{"formula": "rutile MnF₂", "sg": "P4₂/mnm, No. 136", "case": "Fe substitutional on Mn, 1 out of 8", "xc": "r2SCAN+rVV10", "total spin magnetic moment of the cell [Bohr magnetons]": 1, "maximum local spin moment [Bohr magnetons]": 4.212}
{"formula": "TiO₂", "sg": "C2, No. 5", "case": "F substitutional on O (site 3 of 5), 1 out of 16", "xc": "DFT-PBEsol", "total spin magnetic moment of the cell [Bohr magnetons]": 1, "maximum local spin moment [Bohr magnetons]": 0.196}
{"formula": "ordered Si₀.₅Ge₂.₅N₄", "sg": "Cc, No. 9", "case": "neutral missing Ge atom (site 3 of 5), 28 atoms/cell", "xc": "DFT-PBEsol", "total spin magnetic moment of the cell [Bohr magnetons]": 4, "maximum local spin moment [Bohr magnetons]": 0.583}
{"formula": "ordered WS₁.₅Se₀.₅", "sg": "R3m, No. 160", "case": "neutral missing W atom (next to 3 S and 3 Se), 24 atoms/cell", "xc": "PBE+D3(BJ)", "remark": "doubtful: the moment doesn't fit the electron count, so bands are partly filled on this k-mesh", "total spin magnetic moment of the cell [Bohr magnetons]": 1.13, "maximum local spin moment [Bohr magnetons]": 0.167}
{"formula": "ordered Sc₀.₂₅Ga₀.₅Al₀.₂₅N", "sg": "P4̄2m, No. 111", "case": "Sn substitutional on Al, 1 out of 4", "xc": "DFT-PBE", "remark": "doubtful", "total spin magnetic moment of the cell [Bohr magnetons]": 0.394, "maximum local spin moment [Bohr magnetons]": 0.030}
{"formula": "WSeS", "sg": "P-6m2", "case": "neutral W vacancy (next to 3 S and 3 Se), 36-atom cell", "xc": "vdW-DF-C09", "remark": "doubtful", "total spin magnetic moment of the cell [Bohr magnetons]": 0.202, "maximum local spin moment [Bohr magnetons]": 0.042}
{"formula": "alpha-NaAlO₂", "case": "neutral missing Al atom, (0001) biaxial strain ε = +1.2% (indexed on the ordered crystal's axes), 28 atoms per cell", "xc": "LAK", "total spin magnetic moment of the cell [Bohr magnetons]": 3, "maximum local spin moment [Bohr magnetons]": 0.384}
{"formula": "α-CuInSe₂", "case": "neutral Cu on the Se site, 32 atoms/cell", "xc": "DFT-PBEsol", "remark": "doubtful", "total spin magnetic moment of the cell [Bohr magnetons]": 0.465, "maximum local spin moment [Bohr magnetons]": 0.042}
{"formula": "ZrO₂", "sg": "Ccce, No. 68", "case": "Y substitutional on Zr, 12.5% Y-doped, under +1.5% (110) epitaxial strain", "xc": "DFT (LDA)", "remark": "doubtful", "total spin magnetic moment of the cell [Bohr magnetons]": 0.000, "maximum local spin moment [Bohr magnetons]": 0.000}
{"formula": "ordered Rb₀.₅K₀.₅AlF₄", "sg": "Cmmm, No. 65", "case": "Ge substitutional on Al, 1 out of 4", "xc": "PBE+D3", "total spin magnetic moment of the cell [Bohr magnetons]": 1, "maximum local spin moment [Bohr magnetons]": 0.379}
{"formula": "ordered LiTa₀.₅Nb₀.₅O₃", "sg": "R3, No. 146", "case": "As substitutional on O (site 1 of 2), 1 out of 24", "xc": "DFT-PBEsol", "total spin magnetic moment of the cell [Bohr magnetons]": 1, "maximum local spin moment [Bohr magnetons]": 0.229}
{"formula": "Ag₃Na₅O₄", "sg": "I4/mmm, No. 139", "case": "neutral missing Na atom (10-fold site), 24 atoms/cell", "xc": "AM05", "total spin magnetic moment of the cell [Bohr magnetons]": 0.991, "maximum local spin moment [Bohr magnetons]": 0.210}
{"formula": "Ga₄Al₃Sb₇", "sg": "Cm, No. 8", "case": "neutral missing Al atom (site 3 of 3), 42 atoms/cell", "xc": "DFT-PBEsol", "total spin magnetic moment of the cell [Bohr magnetons]": 0.992, "maximum local spin moment [Bohr magnetons]": 0.094}
{"formula": "Sn3Si3N8", "sg": "Pm", "case": "Al substituting for Si (site 1 of 3), 1 in 6", "xc": "optB86b-vdW", "remark": "doubtful", "total spin magnetic moment of the cell [Bohr magnetons]": 0.083, "maximum local spin moment [Bohr magnetons]": 0.115}
{"formula": "Li₂PbMgP₂O₈", "sg": "P3̄, No. 147", "case": "N substitutional on O (2-fold site), doped with 12.5% nitrogen", "xc": "revPBE+D3(BJ)", "total spin magnetic moment of the cell [Bohr magnetons]": 1, "maximum local spin moment [Bohr magnetons]": 0.548}
{"formula": "ordered AlSe₀.₇₅S₀.₂₅", "sg": "Cm, No. 8", "case": "neutral Al on the S site, 32 atoms/cell", "xc": "DFT (LDA)", "total spin magnetic moment of the cell [Bohr magnetons]": 1, "maximum local spin moment [Bohr magnetons]": 0.269}
{"formula": "GeSi2N4", "sg": "Cc", "case": "B substituting for Si (site 2 of 2), 12.5% B", "xc": "DFT-PBEsol", "total spin magnetic moment of the cell [Bohr magnetons]": 0.998, "maximum local spin moment [Bohr magnetons]": 0.059}
{"formula": "Cs₂CuNbSe₄", "sg": "Fddd, No. 70", "case": "Zn substitutional on Cu, doped with 25% zinc", "xc": "DFT-r2SCAN", "total spin magnetic moment of the cell [Bohr magnetons]": 1, "maximum local spin moment [Bohr magnetons]": 0.311}
{"formula": "3R-CuInO₂", "case": "Ni substitutional on Cu, 1 out of 7", "xc": "DFT (LDA)", "total spin magnetic moment of the cell [Bohr magnetons]": 1.074, "maximum local spin moment [Bohr magnetons]": 0.901}
{"formula": "Sb2Te3", "case": "Br substituting for Te (6-fold site) in a sheet, 8.33% Br", "xc": "DFT-HSE06", "remark": "doubtful", "total spin magnetic moment of the cell [Bohr magnetons]": 0.500, "maximum local spin moment [Bohr magnetons]": 0.026}
{"formula": "ordered WSe₁.₇₅Te₀.₂₅", "sg": "P3m1, No. 156", "case": "P substitutional on Se (site 7 of 7), 1 out of 21", "xc": "r2SCAN+rVV10", "remark": "doubtful", "total spin magnetic moment of the cell [Bohr magnetons]": 0.267, "maximum local spin moment [Bohr magnetons]": 0.046}
{"formula": "WO₃", "sg": "P4̄2₁m, No. 113", "case": "N substitutional on O (next to 1 W), doped with 8.33% nitrogen", "xc": "DFT-r2SCAN", "total spin magnetic moment of the cell [Bohr magnetons]": 1}
{"formula": "NaBeAs", "sg": "P63/mmc", "case": "Fe substituting for Be, 1 in 8", "xc": "DFT-PBEsol", "total spin magnetic moment of the cell [Bohr magnetons]": 3.96, "maximum local spin moment [Bohr magnetons]": 2.901}
{"formula": "Zn2SnGeO6", "sg": "R3", "case": "Li substituting for Zn (3-fold site), 12.5% Li", "xc": "DFT-PBE", "total spin magnetic moment of the cell [Bohr magnetons]": 1, "maximum local spin moment [Bohr magnetons]": 0.052}